## electron-attachment-induced fragmentation of an isolated Sn(OAc)2 molecule into isomerized Sn(OAc)⁻ and OAc
ωB97M-V//ωB97X-D3(BJ) results
remark: not checked against measurements
0 K thermochemical threshold energy: 3.50 eV

## α-cristobalite SiO2(101) with 4.9 single silanols per nm², C atom (bonded to H and 2 C; one of 4 alike) of intact adsorbed ScCp3, coverage 0.61 per nm²
r2SCAN on r2SCAN+rVV10 geometries results
remark: partly dissociated, with a bond stretched by over 18%
ground-state Bader charge of C: -0.04 e
QTAIM charge of C in the presence of the core hole, including the hole's charge: -1.26 e
extra electrons in the adsorbate's Bader volumes with the core hole relative to the ground state (overestimate of charge transfer): 0.08
highest minus lowest initial-state C 1s core-level shift (CLS) among like atoms: 0.14 eV

## a shorted capacitor of tetragonal (P4mm) BaTiO3 (001) between Pd(001) electrodes, 16 cation planes thick, ending in TiO2 below and BaO above, fcc Pd strained to fit the film, abrupt single-domain model, polarized toward the top interface, planes counted from the interface that the polarization points away from
r2SCAN+rVV10 results
remark: not checked against measurements
local cation–anion polar displacement normal to the interface at cation plane 1: 0.11 Å
local cation–anion polar displacement normal to the interface at cation plane 2: 0.12 Å
local cation–anion polar displacement normal to the interface at cation plane 3: 0.15 Å
local cation–anion polar displacement normal to the interface at cation plane 4: 0.13 Å
local cation–anion polar displacement normal to the interface at cation plane 5: 0.15 Å
local cation–anion polar displacement normal to the interface at cation plane 6: 0.13 Å

## InGaZnO4 with an amorphous structure, O atom (neighbours Zn at 2.10 Å (which has 4 O), In at 2.11 Å (4 O), In at 2.28 Å (5 O), In at 2.42 Å (5 O); 2.45 Å from the defect) at an O vacancy (charge 0; the missing O was bonded to 3 In; nearest metals In at 1.7 Å, In at 1.8 Å, In at 2.1 Å, Zn at 3.1 Å and In at 3.2 Å), 1 eV line broadening, absolute energy scale set by the measured peak of ZnO
r2SCAN with a full core hole results
remark: not checked against measurements; a learned potential made the glass
O K-edge absorption cross section at the 1st of 2 peaks: 0.76 Mb
absolute height of the 2nd of 2 peaks in the oxygen K-edge absorption spectrum: 1.00 Mb

## orthorhombic dinickel silicide (Ni2Si) (Pnma), neutral Si monovacancy (V(Si)), reference state for the removed atom: pure Si
DFT (r2SCAN) results
remark: not checked against measurements
ΔE_f: 2.07 eV

## MoCl5(a) → MoCl4(a) + Cl(a) on the Si-terminated (110) face of Mo5Si3
harmonic transition-state theory on optB88-vdW//rev-vdW-DF2 results
remark: the same calculation in rev-vdW-DF2 missed its lab check on barriers; it probably has a faster way to split
log10 of the rate constant of the forward reaction in s⁻¹ at 200 °C: 11.7
log10 of the rate constant of the forward reaction in s⁻¹ at 300 °C: 12.0
log10 of the rate constant of the forward reaction in s⁻¹ at 400 °C: 12.1
log10 of the reactive sticking coefficient at 300 °C: 0.0

## gaseous GaMe2(CF3), name: dimethyl(trifluoromethyl)gallium
CCSD(T)//ωB97X-D3(BJ) results
vertical ionization energy: 10.52 eV

## HCl* + O* → OH* + Cl* on an Al/Rh-terminated RhAl(110) slab
optB88-vdW//rev-vdW-DF2 results
remark: the same calculation in rev-vdW-DF2 missed its lab check; no saddle, as the path falls straight to the products; the top lies below the separated reactants or products
activation energy along the proposed path, from separately adsorbed reactants: -0.11 eV

## bare C54-TiSi2(001), surface Ti atom (bonded to 8 Si, and to N of the adsorbate; 0.1 Å above the adsorbate-free surface's top heavy atom; one of 2 alike) beside reacted SiH2(NHtBu)2 (split into C8H21N2Si (on Si and Ti) and H (on Si)), coverage 0.64 per nm²
PBEsol ΔSCF on r2SCAN+rVV10 geometries results
remark: its lab check passed, but had no case like this; the thin slab distorts; the surface is metastable, as it has a lower form; other products may be lower
ΔBE(Ti 2p3/2) vs. the substrate peak: 0.68 eV

## orthorhombic Ti7Br16 (Pnnm)
RPBE//rev-vdW-DF2 results
remark: not checked against measurements; has imaginary modes; open d shells are described poorly without a U
Gibbs free energy of formation at 200 °C from solid Ti and Br2 gas at 1 bar (harmonic approximation): -0.814 eV atom⁻¹
Gibbs free energy of formation at 300 °C from solid Ti and Br2 gas at 1 bar (harmonic approximation): -0.757 eV atom⁻¹
Gibbs free energy of formation at 400 °C from solid Ti and Br2 gas at 1 bar (harmonic approximation): -0.700 eV atom⁻¹

## amorphous SiBCN with 8 at.% H (Si28B24N54C8H10 model), reaction Si-N + HF → Si-F + H-N of one molecule with one Si-N bond, one bond picked for low TS energy, r = 1.8 Å, attacked Si coordination: 3 N + 1 C, leaving N coordination: 3 Si (100°, 107° to the bond)
transition-state theory on r2SCAN+rVV10 results
remark: not checked against measurements; the glass is a bond-switching model; this glass's gap and easiest reactions may be those of defects; may be several orders of magnitude too high; the attacked bond doesn't fully break; no tunnelling or back reaction
log10 of the rate constant in s⁻¹ from the pre-reaction complex at 25 °C: 2.5
lg r at 25 °C (reaction frequency r per bond in s⁻¹, gas uptake equilibrated at 1 bar): 2.5

## diamond cubic Si (Fd-3m), B on Si's site next to interstitial Cu, charge 0, atom: B with 4 Si at 2.06 to 2.16 Å and 1 Cu at 2.10 Å, part of the defect
PBEsol ΔSCF on r2SCAN geometries results
remark: such values missed their lab check, which had only other elements; one k-point can split like atoms by about 0.3 eV
ΔE_B(B 1s) relative to B_Si (q = -1): 0.79 eV

## O_i at the Σ5 (310)[001] STGB of CsCl-type IrAl, lowest-energy site, one solute atom per 0.85 nm²
DFT (r2SCAN) results
distance from the O solute to the nearest Al atom: 1.77 Å
Q_Bader(O solute): -1.74 e
oxygen solute atomic volume from Voronoi analysis: 11.4 Å3

## hydroxyl-covered monoclinic HfO2(-111) with OH densities of 2.3 nm⁻² (terminal) and 2.3 nm⁻² (bridging), C atom (in C6H16HfN2; bonded to 3 H and N; C-N 1.45 Å) of the adsorbed product of the step O-H* + O-Hf(NEtMe)3* → (O)2Hf(NEtMe)2* + HNEtMe (earlier: Hf(NEtMe)4 binds at O-H and loses NEtMe as HNEtMe), adsorbate coverage of 0.76 per nm²
r2SCAN ΔSCF on r2SCAN+rVV10 geometries results
remark: its lab check passed, but had no case like this; the product may have lower forms
C 1s XPS binding energy referred to the vacuum level of the surface before adsorption and calibrated to a single measured peak: 290.59 eV

## cubic yttrium oxide, Cu on the Y site (Cu(Y)), minimum-energy configuration at every charge state
hybrid DFT (HSE06) results
remark: the supercell may bias an open shell's anisotropy; its two charges lie on unlike sites or axes; not checked against measurements
(0/-1) charge transition level above the VBM at -1.5% hydrostatic volume change: 1.610 eV
(0/-1) charge transition level above the VBM at +1.5% hydrostatic volume change: 1.340 eV
(0/-1) transition level above the valence band maximum under -2% biaxial (001) in-plane strain, for the lowest-energy orientation: 1.620 eV
(0/-1) transition level above the valence band maximum under +2% biaxial (001) in-plane strain, for the lowest-energy orientation: 1.215 eV
CTL (0/-1) from the valence band edge at -1% strain, [110] uniaxial loading, most favourable orientation: 1.480 eV
CTL (0/-1) from the valence band edge at +1% strain, [110] uniaxial loading, most favourable orientation: 1.403 eV

## ZrO2(-111) (monoclinic, clean surface), O atom (in CHO2; bonded to C, and to Zr of the surface; one of 2 alike) of reacted HCOOH (split into CHO2 (on Zr) and H (on O)), adsorbate coverage of 0.75 per nm²
HSE06 ΔSCF on r2SCAN+rVV10 geometries results
remark: not checked against measurements; other products may be lower
O 1s XPS chemical shift referenced to the O atom bonded to C in the free HCOOH molecule: -1.44 eV

## Al3Sc (Pm-3m), free-standing 0.71 nm thick (111) film, 3 atomic layers, with 3.5 H atoms/nm² adsorbed in an ordered layer on the top face, 300 K, current along [10-1]
PBEsol on rescaled r2SCAN geometries results
remark: not checked against measurements
ballistic electrical conductance per unit transverse length: 3.21 G₀/nm
ballistic Landauer conductance per cross-sectional area G/A: 0.352 ×10¹⁵ S/m²
area-normalized ballistic conductance relative to bulk: 0.611
ratio of electrical conductivity to that of the bulk for a common constant relaxation time: 0.320
ballistic conductance normalized to the clean-film value in the same crystallographic direction: 1.06

## MoO2Br2 adsorbed on the Mo(110) surface precovered with 23.2 × 10^14 B atoms/cm², supercell area of 1.12 nm²
RPBE//rev-vdW-DF2 results
remark: the same calculation in rev-vdW-DF2 missed its lab check on clean surfaces; it may split as it lands; it binds differently on the clean surface
ΔE_ads relative to the clean surface (positive = weaker adsorption): 3.60 eV

## Al(CH3)F2 adsorbed on Al/Ni-terminated NiAl(110)
RPBE//rev-vdW-DF2 results
remark: the same calculation in rev-vdW-DF2 missed its lab check
E_ad (negative = bound): -0.99 eV
formation energy taking Al(s), CH4(g), HF(g) and H2(g) as the reference states: -2.87 eV

## α-Al2O3(0001) hydroxylated to 15.3 bridge-bonded OH per nm², ordered monolayer of the silanetriol C10H7F17O3Si (O-H* + R-Si(OH)3 → O-Si(OH)2R* + H2O, R = 1H,1H,2H,2H-perfluorodecyl), molecular coverage 2.56 nm⁻², 1 per periodic cell
r2SCAN+rVV10 on rev-vdW-DF2 geometries results
remark: this kind of calculation missed its lab check; such changes were mostly too negative; the silanes aren't cross-linked
work function shift ΔΦ on coating (vacuum-level step, excluding band bending): 0.54 eV

## (10-11) twin boundary in WC-type WC
LAK + Landauer transport results
remark: the same calculation in r2SCAN missed its lab check on pure metals' clean boundaries
specific resistance: 4.15 fΩ m²
mean electron reflectance: 46.6 %
conductance per area from the Landauer formula: 0.1123 ×10¹⁵ S/m²

## HCOOH adsorbate on the clean (111) surface of iridium, adsorbed without dissociation, 0.98/nm²
vdW-DF2 results
remark: the same calculation in r2SCAN+rVV10 missed its lab check
energy of adsorption, negative when adsorption is favorable: -0.44 eV

## cleavage of chain-like *C6 into *CCCCC and *C on the Al-terminated (110) facet of Al3Ti, chain-C6: a chain of bare carbon atoms
harmonic transition-state theory on optB88-vdW//rev-vdW-DF2 results
remark: the same calculation in rev-vdW-DF2 missed its lab check on barriers; the barrier may be too low, as DFT didn't follow the whole path
log10 of the rate constant of the forward reaction in s⁻¹ at 200 °C: 0.0
log10 of the rate constant of the forward reaction in s⁻¹ at 300 °C: 2.3
log10 of the rate constant of the forward reaction in s⁻¹ at 400 °C: 3.8
log10 of the reverse rate constant in s⁻¹ at 300 °C, per site at unit coverages: 5.0

## the gas-phase ion-pair formation e⁻ + c-C4H2F6 → C4H2F5⁺ (SMILES F[C]1CC(F)(F)C1(F)F) + F⁻ + e⁻, parent molecule: 1,1,2,2,3,3-hexafluorocyclobutane
ωB97M-V//ωB97X-D3(BJ) results
remark: not checked against measurements
0 K thermochemical threshold energy: 10.56 eV

## Te-substituted 3C-SiC (F-43m) at a doping level of 1.5×10²¹ atoms/cm³ (3.12% of Si lattice positions), without spin-orbit coupling, r2SCAN cell size and shape kept as before doping, periodically spaced neutral dopants, local point group -43m
TASK on r2SCAN geometries results
remark: not checked against measurements; another form is close in energy, and other methods may prefer it
E_F − E_C (rigid-band approximation, undoped host at the same electron concentration): 1.031 eV
electronic density of states at E_F from the undoped band structure, rigidly filled with the same number of conduction electrons: 5.2e+21 per eV per cm³

## beta-gallium oxide, C–vacancy defect pair (C(O)–V(O)), charge +1, spin 1/2, on the O site with 3 Ga at a mean 1.91 Å and the O site with 4 Ga at a mean 2.01 Å, about Cs symmetry, nucleus: Ga with 4 O at 1.82 to 1.86 Å, 4.47 Å from the atom with the most spin, mean of 2 alike
r2SCAN on HSE06 geometries results
remark: this charge is never the stable one; the isotropic part lacks core polarization; in a test radical the isotropic part was over 25% off the all-electron value
A_iso(⁶⁹Ga): 24.5 MHz
⁶⁹Ga anisotropic hyperfine parameter b (A∥ = a + 2b): 1.71 MHz

## monoclinic (P21/c) HfO2 with Sc on 6.25% of the cation sites and compensating vacancies on 1.56% of the O sites, clamped to the polar phase's (001) plane at -3% biaxial strain, in its own lowest orientation, one quasi-random Hf30Sc2O63 cell
DFT (r2SCAN) results
remark: not checked against measurements
min(a_pc, b_pc, c_pc): 4.879 Å
intermediate edge length of the pseudocubic cell: 5.083 Å
longest edge of the pseudocubic cell: 5.410 Å

## gas-phase dissociation TiMeF2 → TiMeF + F
r2SCAN-D4//ωB97X-D3(BJ) results
remark: not checked against measurements
BDE(0 K): 6.53 eV

## EtCpH adsorbed on the Rh(211) surface, EtCpH: 1-ethylcyclopentadiene
optB88-vdW//rev-vdW-DF2 results
remark: the same calculation in rev-vdW-DF2 missed its lab check on binding energies
adsorption free energy in the harmonic approximation at 200 °C and 10 Pa: -1.51 eV
adsorption free energy in the harmonic approximation at 300 °C and 10 Pa: -1.22 eV
adsorption free energy in the harmonic approximation at 400 °C and 10 Pa: -0.93 eV

## P in place of Al at the NiAl(110) / TaN(0001) (WC-type, Ta-terminated) coincidence interface, interfacial solute density of one atom per 1.51 nm², 13:20 surface cells in coincidence at 16.1°, TaN side strained by 1.5% and -0.6%
DFT (r2SCAN) results
remark: not checked against measurements; an idealized interface, with no sites tried inside the TaN; the host has moments that may be an artifact; the conductor would break within itself first
ΔE_FS of a substitutional solute, bulk NiAl site to NiAl fracture surface (negative if bound): -1.14 eV

## one Cl2 molecule on free-standing graphene with a six-atom hole (one ring) whose 6 rim atoms are replaced by O, dissociated
rev-vdW-DF2 on r2SCAN+rVV10 geometries results
remark: some fragments have no bond to the sheet; one such state, which may not be the lowest
size of the largest atomic moment that opposes the main one (in its PAW sphere): 0.14 μB
size of the largest atomic moment (in its PAW sphere): 0.14 μB

## the gas-phase reaction Co(C2Me2)(CO)2(NO) → Co(CO)2(NO) + butyne, C2Me2: 2-butyne, butyne: 2-butyne
PBE0-D3(BJ) results
remark: this method missed its lab check; the functionals disagree widely
bond dissociation energy at 298 K (as an enthalpy): 91.8 kJ mol⁻¹
entropy of reaction, ΔS_rxn (T = 298 K, P = 1 bar): 166 J/(mol K)